Sr2RhRuO8 (space group #1) was studied in DFT-r2SCAN, where its electron effective mass equals 3.60 m_0. SrAl2As2 (space group #194) was studied in DFT-r2SCAN, where its electron effective mass equals 0.33 m_0. Within DFT-r2SCAN, Rb2PtAuO4 (space group #38) is found to have an electron effective mass of 46.00 m_0. Within DFT-r2SCAN, stannite-type copper zinc silicon selenide is found to have an electron effective mass of 0.14 m_0. Within r2SCAN+U+rVV10, V3SeCl7 (space group #8) is found to have an electron effective mass of 11.00 m_0. Within DFT-r2SCAN, Li2CuW2O8 (space group #2) is found to have an electron effective mass of 7.40 m_0. Within r2SCAN+rVV10, Cs3Sm2TbTe6 (space group #12) is found to have an electron effective mass of 0.46 m_0. Within DFT-r2SCAN, SrYCuSeS2 (space group #63) is found to have an electron effective mass of 0.71 m_0. Within r2SCAN+rVV10, Cu2HgSiTe2Se2 (space group #5) is found to have an electron effective mass of 0.08 m_0. Within DFT-r2SCAN, Ag2Cu2TeO6 (space group #12) is found to have an electron effective mass of 8.40 m_0. Rb2CaCeS4 (space group #10) was studied in r2SCAN+rVV10, where its electron effective mass equals 33.00 m_0. Within r2SCAN+rVV10, RbBiCu2Cl6 (space group #148) is found to have an electron effective mass of 0.85 m_0. Within r2SCAN+U, Ni3PaO6 (space group #146) is found to have an electron effective mass of 1.50 m_0. Np3PuO8 (space group #221) was studied in DFT-r2SCAN, where its electron effective mass equals 4.20 m_0. Within r2SCAN+rVV10, Halon 1301 (space group #14) is found to have an electron effective mass of 3.80 m_0. Within r2SCAN+rVV10, NaAlPo2 (space group #140) is found to have an electron effective mass of 0.27 m_0. CsLiBeH4 (space group #11) was studied in DFT-r2SCAN, where its electron effective mass equals 0.80 m_0. Na4Tl3CoO8 (space group #166) was studied in DFT-r2SCAN, where its electron effective mass equals 0.40 m_0. Sr2HgO2At2 (space group #12) was studied in r2SCAN+rVV10, where its electron effective mass equals 0.33 m_0. Within DFT-r2SCAN, SrRuO3 (space group Cm) is found to have an electron effective mass of 10.00 m_0. C10H18O4 (space group #14) was studied in r2SCAN+rVV10, where its electron effective mass equals 6.60 m_0. lithium lutetium silicate (space group #62) was studied in DFT-r2SCAN, where its electron effective mass equals 0.53 m_0. Tl3Ce2NpS6 (space group #12) was studied in r2SCAN+rVV10, where its electron effective mass equals 8.70 m_0. Na2LiPS4 (space group #121) was studied in DFT-r2SCAN, where its electron effective mass equals 0.66 m_0. In2(TeO3)3 (space group #62) was studied in DFT-r2SCAN, where its electron effective mass equals 2.70 m_0. Rb4Sc3PuTe8 (space group R-3m) was studied in r2SCAN+rVV10, where its electron effective mass equals 11.00 m_0. anatase-type zirconium dioxide was studied in DFT-r2SCAN, where its electron effective mass equals 0.67 m_0. RbBa2PuO6 (space group #14) was studied in DFT-r2SCAN, where its electron effective mass equals 33.00 m_0. C16H19ClO2S (space group #2) was studied in r2SCAN+rVV10, where its electron effective mass equals 2.60 m_0. C9H18N4O6 (space group P1) was studied in r2SCAN+rVV10, where its electron effective mass equals 9.30 m_0. Within r2SCAN+rVV10, LiGaP2Se6 (space group #163) is found to have an electron effective mass of 0.24 m_0. Na2BeSnF6 (space group #1) was studied in DFT-r2SCAN, where its electron effective mass equals 1.00 m_0.